Computed values

We ran rev-vdW-DF2 on W4PBr [P4mm] and found that its formation energy is 0.10 eV/atom. When Pb5C4Ge [R3m] is calculated with r2SCAN+rVV10 (remark: doubtful: it includes the strain energy of another functional's geometry), the formation energy is 1.24 eV/atom. We ran DFT (r2SCAN) on CdMoTa₂ [#225] and found that its formation energy is 0.25 eV/atom. When CuAu-type GaInAs₂ is calculated with DFT-PBE, the formation energy is -0.27 eV/atom. We ran DFT-PBEsol on Mo₄Ta₃ [#12] (remark: doubtful: it includes the strain energy of another functional's geometry) and found that its formation energy is -0.17 eV/atom. When Ni₂Pd₂GeSi₃ [#6] is calculated with SevenNet-l3i5 (machine-learned potential), the formation energy is -0.45 eV/atom. When cubic LaAlO3 [Pm-3m] is calculated with MACE-MPA-0+D3(BJ) (machine-learned potential), the formation energy is -3.58 eV/atom. Measurements on LaAlO3 (R-3c) find a formation enthalpy of -3.7185 eV/atom (298 K). We ran DFT-PBE on CoPt₃Si₄ [#6] (remark: doubtful: it includes the strain energy of another functional's geometry) and found that its formation energy is -0.61 eV/atom. We ran DFT-PBEsol on Bi₃Pt₂ [#194] and found that its formation energy is -0.22 eV/atom. We ran rev-vdW-DF2 on PbAg₂AsI [#156] and found that its formation energy is -0.14 eV/atom. When LaFeSe3 [Pm-3m] is calculated with DFT-PBE, the formation energy is -0.86 eV/atom. When Pt₂TiSe₆ [#164] is calculated with rev-vdW-DF2, the formation energy is -0.62 eV/atom. We ran PBE+D3(BJ) on ZrSnS3Se [P3m1] and found that its formation energy is -1.07 eV/atom. We ran SCAN on MoWSe₃Te [#156] (remark: doubtful: it includes the strain energy of another functional's geometry) and found that its formation energy is -0.45 eV/atom. We ran PET-OMat-S+D3(BJ) (machine-learned potential) on In₈Se₅S₃ [#8] and found that its formation energy is -0.53 eV/atom. We ran DFT-PBEsol on Sn₂GeSiO₈ [#65] (remark: doubtful: it includes the strain energy of another functional's geometry) and found that its formation energy is -1.91 eV/atom. We ran PET-MAD-S 1.6 (machine-learned potential) on Nb2Pb4C3Ge3 [P3m1] (remark: doubtful: it relaxed to a cell whose proportions differ from the given one's by over 8%) and found that its formation energy is 0.69 eV/atom. When V₂Ti [#227] is calculated with DFT (LDA), the formation energy is 0.09 eV/atom. We ran rev-vdW-DF2 on ReWS₂Te₂ [#156] (remark: doubtful: it includes the strain energy of another functional's geometry) and found that its formation energy is -0.22 eV/atom. We ran DFT-PBE on AlBPSb [#160] (remark: doubtful: it includes the strain energy of another functional's geometry) and found that its formation energy is 0.06 eV/atom. We ran DFT-PBE on LaAs₂FeO₆ [#160] (remark: doubtful: it includes the strain energy of another functional's geometry) and found that its formation energy is -1.66 eV/atom. We ran DFT-PBE on Fe₂LaSrO₆ [#155] (remark: doubtful: it includes the strain energy of another functional's geometry) and found that its formation energy is -2.29 eV/atom. When ZnY₂Se₄ [#227] is calculated with DFT (r2SCAN) (remark: doubtful: it includes the strain energy of another functional's geometry), the formation energy is -1.78 eV/atom. When CdSO4 [Cmcm] is calculated with DFT-PBEsol, the formation energy is -1.45 eV/atom. When CdSO4 (Pmn21) is measured, the formation enthalpy is -926.17 kJ/mol (298 K).